{"formula": "K₆H₂ICl₃", "sg": "No. 12", "xc": "r²SCAN", "r2SCAN band gap without spin-orbit coupling [eV]": 4.14}
{"formula": "Sn₂ZrF₈", "sg": "No. 12", "xc": "r²SCAN", "r2SCAN band gap without spin-orbit coupling [eV]": 4.15}
{"formula": "SbTeCl", "sg": "No. 186", "xc": "r²SCAN", "r2SCAN band gap without spin-orbit coupling [eV]": 1.18}
{"formula": "ordered LiHf₀.₅Ti₀.₅RhGe", "sg": "No. 115", "xc": "r²SCAN", "r2SCAN band gap without spin-orbit coupling [eV]": 1.32}
{"formula": "Sn₂GaNaCl₆", "sg": "No. 146", "xc": "r²SCAN", "r2SCAN band gap without spin-orbit coupling [eV]": 3.47}
{"formula": "Ca2SnS4", "sg": "Pnma", "xc": "r²SCAN", "r2SCAN band gap without spin-orbit coupling [eV]": 2.81, "experimental value": "Ca2SnS4 (orthorhombic): band gap = 2.32 eV"}
{"formula": "C₁₂H₈N₂O₄Se", "sg": "No. 15", "xc": "r²SCAN", "r2SCAN band gap without spin-orbit coupling [eV]": 1.73}
{"formula": "Ag₂BaSe₂", "sg": "No. 141", "xc": "r²SCAN", "r2SCAN band gap without spin-orbit coupling [eV]": 2.27}
{"formula": "RuSbAs", "sg": "No. 14", "xc": "r²SCAN", "r2SCAN band gap without spin-orbit coupling [eV]": 0.35}
{"formula": "ordered Bi₂Te₁.₅Se₁.₅", "sg": "No. 8", "xc": "r²SCAN", "r2SCAN band gap without spin-orbit coupling [eV]": 0.51}
{"formula": "ordered InGa₀.₅Al₀.₅S₃", "sg": "No. 15", "xc": "r²SCAN", "r2SCAN band gap without spin-orbit coupling [eV]": 1.74}
{"formula": "ZnNaKO₂", "sg": "No. 15", "xc": "r²SCAN", "r2SCAN band gap without spin-orbit coupling [eV]": 2.39}
{"formula": "MgFrP", "sg": "No. 129", "xc": "r²SCAN", "r2SCAN band gap without spin-orbit coupling [eV]": 1.77}
{"formula": "CsBrF6", "sg": "R-3", "xc": "r²SCAN", "r2SCAN band gap without spin-orbit coupling [eV]": 4.33}
{"formula": "C17H11BrN2", "sg": "P-1", "xc": "r²SCAN", "r2SCAN band gap without spin-orbit coupling [eV]": 1.80}
{"formula": "C8H5Cl2NO2S4", "sg": "P-1", "xc": "r²SCAN", "r2SCAN band gap without spin-orbit coupling [eV]": 2.24}
{"formula": "SrGe₂Br₆", "sg": "No. 14", "xc": "r²SCAN", "r2SCAN band gap without spin-orbit coupling [eV]": 3.16}
{"formula": "NaKSO₄", "sg": "No. 164", "xc": "r²SCAN", "r2SCAN band gap without spin-orbit coupling [eV]": 6.12}
{"formula": "Ba₄P₂O", "sg": "No. 107", "xc": "r²SCAN", "r2SCAN band gap without spin-orbit coupling [eV]": 0.95}
{"formula": "α-AlCaBaF₇", "xc": "r²SCAN", "r2SCAN band gap without spin-orbit coupling [eV]": 8.19}
{"formula": "C₁₄H₁₄O₃", "sg": "No. 4", "xc": "r²SCAN", "r2SCAN band gap without spin-orbit coupling [eV]": 3.11}
{"formula": "Sr6SbAs2P", "sg": "P21/c", "xc": "r²SCAN", "r2SCAN band gap without spin-orbit coupling [eV]": 1.31}
{"formula": "Na₂GeP₂", "sg": "No. 72", "xc": "r²SCAN", "r2SCAN band gap without spin-orbit coupling [eV]": 0.93}
{"formula": "AsPS₃", "sg": "No. 46", "xc": "r²SCAN", "r2SCAN band gap without spin-orbit coupling [eV]": 1.87}